Computed values

Crystal	Case	Theory	Remark	Result
clean m-HfO2(-111)	one impact of a neutral 35 eV Ar atom, θ = 0°, aim point 0.1 Å from the topmost Hf atom, impact parameters 1.69 Å to O at the top and 0.10 Å to Hf at 0.9 Å below the top, T = 0 K	r2SCAN molecular dynamics	the total energy wasn't well conserved; one trajectory, not a mean	residual kinetic energy of the retained atoms when the run ends at 590 fs 5.18 eV; potential-energy increase ΔEp in the final frame, at 590 fs 6.12 eV; accumulated damping loss E_damp to the surrounding solid at the last time step (t = 590 fs) 9.27 eV
α-cristobalite SiO2(101) with 4.9 single silanols per nm², after adding 2.5 HF per nm²	one impact of a neutral 25 eV Ar atom, incident along the normal, aimed at a point 0.1 Å from the highest Si atom, on a line that passes 0.65 Å from F 0.4 Å above the top and 0.10 Å from Si 1.1 Å below the top, slab at 0 K	r2SCAN molecular dynamics	the total energy wasn't well conserved; one trajectory, not a mean	residual kinetic energy of the retained atoms when the run ends at 573 fs 3.21 eV; potential-energy increase ΔEp in the final frame, at 573 fs 4.41 eV; accumulated damping loss E_damp to the surrounding solid at the last time step (t = 573 fs) 16.62 eV
initially bare W(110), after adding 7.1 Cl per nm²	one impact of a neutral 25 eV Ar atom, incident along the normal, on a line that passes 1.48 Å from Cl 1.9 Å above the top and 0.57 Å from W at the top, slab at 0 K	r2SCAN molecular dynamics	one trajectory, not a mean	residual kinetic energy of the retained atoms when the run ends at 253 fs 6.63 eV; potential-energy increase ΔEp in the final frame, at 253 fs 9.38 eV; accumulated damping loss E_damp to the surrounding solid at the last time step (t = 253 fs) 2.81 eV
β-Si3N4(0001) with 6.0 OH and 6.0 NH per nm²	one impact of a neutral 50 eV Ar atom, incident along the normal, aimed at a point 0.1 Å from the highest Si atom, on a line that passes 0.96 Å from O 1.2 Å above the top and 1.84 Å from H 1.1 Å above the top, slab at 0 K	r2SCAN molecular dynamics	one trajectory, not a mean	residual kinetic energy of the retained atoms when the run ends at 254 fs 8.59 eV; potential-energy increase ΔEp in the final frame, at 254 fs 14.59 eV; accumulated damping loss E_damp to the surrounding solid at the last time step (t = 254 fs) 21.59 eV
Si(100)-(2×1), with one Cl on each dimer atom	one impact of a neutral 25 eV Xe atom, incident along the normal, on a line that passes 1.91 Å from Si 1.2 Å below the top and 0.14 Å from Si 2.5 Å below the top, slab at 0 K	r2SCAN molecular dynamics	one trajectory, not a mean	residual kinetic energy of the retained atoms when the run ends at 607 fs 4.45 eV; potential-energy increase ΔEp in the final frame, at 607 fs 13.56 eV; accumulated damping loss E_damp to the surrounding solid at the last time step (t = 607 fs) 6.88 eV
free monolayer of h-BN	one impact of a neutral 5 eV Cl atom, incident along the normal, aimed at a point 0.1 Å from the highest B atom, on a line that passes 0.10 Å from B at the top and 1.38 Å from N at the top, slab at 0 K	r2SCAN molecular dynamics	an atom too slow to escape was removed all the same; one trajectory, not a mean	residual kinetic energy of the retained atoms when the run ends at 210 fs 2.72 eV; potential-energy increase ΔEp in the final frame, at 210 fs 1.77 eV; accumulated damping loss E_damp to the surrounding solid at the last time step (t = 210 fs) 0.30 eV
uncovered TiN(100) substrate	one impact of a neutral 25 eV Ar atom, at normal incidence, lateral offsets 0.63 Å from N at the top and 1.49 Å from Ti 0.2 Å down from the top, surface at 0 K	r2SCAN molecular dynamics	one trajectory, not a mean	residual kinetic energy of the retained atoms when the run ends at 424 fs 5.09 eV; potential-energy increase ΔEp in the final frame, at 424 fs 5.28 eV; accumulated damping loss E_damp to the surrounding solid at the last time step (t = 424 fs) 10.22 eV